Simulation summary

formula & symmetry & system & method & result \\
\hline
MoAlN & P4/nmm, No. 129 & - & optB86b-vdW & density of electronic states g(E) within roughly 0.2 eV on either side of the Fermi level 0.435 states/eV per atom \\
Cd₆SiGeO₂ & Imm2, No. 44 & - & LDA & density of electronic states g(E) within roughly 0.2 eV on either side of the Fermi level 0.211 states/eV per atom \\
Fe₃Co₂Ni & P3̄m1, No. 164 & - & PBEsol & density of electronic states g(E) within roughly 0.2 eV on either side of the Fermi level 1.218 states/eV per atom; near-E_F spin polarization -76.46 %; maximum site-projected spin moment 2.659 μB \\
MoTiTe₄ & P3̄m1, No. 164 & on the lattice of HfTiTe4 & LDA (VWN) & density of electronic states g(E) within roughly 0.2 eV on either side of the Fermi level 0.599 states/eV per atom \\